Computed values

## Rb2AgFeCl6 (I4/m)
r²SCAN+rVV10 results
max. atomic moment: 3.92 Bohr magnetons
saturation magnetic polarisation J_s: 0.00 T
energy by which FM order is favored over the best competing order: -54 meV per magnetic atom

## Fr2HfCl6 (Fm-3m)
HSEsol results
heat of formation: -2.18 eV atom⁻¹

## RbBePO4 (Pna21)
DFT-r2SCAN results
crystal density: 3.39 g/cm³
energy relative to the most stable decomposition products: -89 meV atom⁻¹
cohesive energy per atom: 5.45 eV atom⁻¹

## FeMo2O6 (P42/mnm)
r²SCAN+U results
atomic volume: 11.1 Å^3/atom

## TiIrGe (P63/mmc)
DFT-PBE results
atomic volume: 15.1 Å^3/atom

## V2Fe8C (Cmmm)
DFT-r2SCAN results
atomic volume: 11.6 Å^3/atom

## FeCoPt2 (I-4m2)
r²SCAN+rVV10 results
atomic volume: 13.5 Å^3/atom

## PbHfWO6 (Pc)
DFT-HSE06 results
theoretical energy gap: 3.81 eV

## Li7VN4 (P-43m)
DFT-r2SCAN results
crystal density: 2.36 g/cm³
energy relative to the most stable decomposition products: 54 meV atom⁻¹
cohesive energy per atom: 3.77 eV atom⁻¹
observed: Li7VN4 (fluorite superstructure, P-43n): density = 2.33 g/cm³ (X-ray diffraction)

## Sr2Ag2NiO2Se2 (I4/mmm)
r²SCAN linear response, Monte Carlo results
T_N (linear response): 150 K

## MnVOF4 (Cc)
DFT-PBE results
heat of formation: -2.53 eV atom⁻¹

## Ac2NiCrO6 (C2/m), transition: Curie
r²SCAN+U fit to orders results
T_C^MFA (total-energy mapping): 193 K
Curie-Weiss temperature from energy mapping: 193 K
spin-wave bandwidth (total-energy mapping method): 112 meV
spin-wave stiffness D from energy mapping: 62 meV Å²

## ScZr2OsCu2 (P-3m1)
DFT-r2SCAN results
atomic volume: 17.2 Å^3/atom

## GdMnC2 (Amm2), double counting: fixed, kelvin: 600
PBEsol+DMFT at 600 K with a fixed double counting results
share of the density of states projected onto magnetic ions at the poorer gap edge in dynamical mean-field theory (0 if there is no gap or a wide band sets it): 0.0 %

## Ta3Be5Sn (R3m)
DFT-r2SCAN results
crystal density: 10.15 g/cm³
energy relative to the most stable decomposition products: 51 meV atom⁻¹
cohesive energy per atom: 5.29 eV atom⁻¹
Fermi-level density of states: 0.34 per eV per atom

## β-BaHf(PO4)2
DFT-r2SCAN results
crystal density: 4.66 g/cm³
energy relative to the most stable decomposition products: 8 meV atom⁻¹
cohesive energy per atom: 6.25 eV atom⁻¹

## Na13Hg5 (P-3m1)
DFT-PBE results
total magnetic moment per atom: 0.00 μB per atom

## LiYVO4 (P4/nmm)
r²SCAN+U results
atomic volume: 11.5 Å^3/atom

## GdAgPb6 (Fm-3m)
DFT-r2SCAN results
total magnetic moment per atom: 0.00 μB per atom

## ZrMoRu2 (Fm-3m)
DFT-r2SCAN results
total magnetic moment per atom: 0.34 μB per atom

## Rb2BiInF6 (C2/m)
DFT-HSE06 results
theoretical lowest direct bandgap: 1.89 eV

## MnCo4Ga2Al (P4/mmm)
DFT-r2SCAN results
atomic volume: 11.6 Å^3/atom

## Sc7U2S10 (Pm)
DFT-r2SCAN results
crystal density: 5.01 g/cm³
energy relative to the most stable decomposition products: 25 meV atom⁻¹
cohesive energy per atom: 5.69 eV atom⁻¹
Fermi-level density of states: 0.54 per eV per atom

## Pd4Sn7Bi (P-43m)
DFT-r2SCAN results
total magnetic moment per atom: 0.00 μB per atom